Computed values

Q: What does rev-vdW-DF2 give for a freestanding sheet of ordered Hf0.5Zr0.5Se2 (C2/m, no. 12) (2-layer slab)?
A: The electron affinity is 5.3 eV.

Task: estimate the PBE+U result for the (001) surface plane of rock-salt HoBi (d_slab = 6.3 Å) (remark: doubtful: the cell isn't fully relaxed).
Answer: surface energy σ 0.3 J m⁻²

Task: estimate the GGA-PBEsol result for gamma-TiFeH2 (Cmmm, no. 65) (remark: doubtful).
Answer: density of states within about 0.4 eV of the Fermi energy 0.660 states/eV per atom

Q: What does GGA-PBE give for the (11-20) surface plane of ordered Cd0.5Hg0.5S (R3m, no. 160) (d_slab = 6.3 Å)?
A: The electron affinity is 4.5 eV.

Task: estimate the GGA-PBEsol result for the (11-20) surface of MgCdSSe (R3m) (4.2 Å film).
Answer: mean NN distance 2.428 Å, slab thickness between the outermost nuclei 2.600 Å and min. internuclear distance 2.387 Å

Task: estimate the SevenNet-l3i5 (machine-learned potential) result for Zr2NbCN2 (Imm2, no. 44).
Answer: bulk modulus 238 GPa

Q: What does optB88-vdW give for ZrCuInBi (P4/nmm, no. 129) (remark: doubtful: it includes the strain energy of another functional's geometry)?
A: The heat of formation is -0.1 eV/atom.

Q: What does GGA-PBEsol give for Zn on the Au site in Ti2CoAuGe2 (Pmn21, no. 31) (1 out of 4)?
A: The lattice parameter along the a axis is 3.784 Å, the b lattice parameter is 6.283 Å, the c is 7.361 Å, the mean distance between the dopant and its 12 nearest neighbours is 2.734 Å and the relative variation of the volume per atom is -1.103 %.

Task: estimate the PET-OMat-S (machine-learned potential) result for Pb2CGe (R3m, no. 160).
Answer: average volume per atom 23 Å³/atom

Q: What does GGA-PBE give for the (100) surface plane of ordered Zr0.5Hf0.5O2 (I-4m2, no. 119) (d_slab = 6.0 Å)?
A: The mean NN distance is 1.997 Å, the slab thickness between the outermost nuclei is 4.834 Å and the min. internuclear distance is 1.903 Å.

Task: estimate the r²SCAN result for a neutral W-site vacancy in AlWCN (P3m1, no. 156) (supercell of 36 atoms).
Answer: density of states within about 0.4 eV of the Fermi energy 0.305 states/eV per atom

Task: estimate the SCAN result for ordered Sr3.5Ca0.5InBi (Fmm2, no. 42).
Answer: calculated band-gap energy 0.0 eV

Q: What does r²SCAN give for a neutral N vacancy in ZnGeN2 (R-3m) (28-atom cell, from the pure elements)?
A: The E_form is 2.7 eV.

Q: What does r2SCAN+D3(BJ) give for the (11-20) surface plane of Nb3CN2 (P-6m2, no. 187) (d_slab = 6.0 Å)?
A: The WF is 4.1 eV.

Task: estimate the GGA-PBE result for the (10-10) surface plane of stumpflite (PtSb) (d_slab = 11.0 Å).
Answer: WF 4.5 eV

Q: What does PET-OMAD-S (machine-learned potential) give for Ga3As2Sb (Imm2)?
A: The heat of formation is -0.2 eV/atom.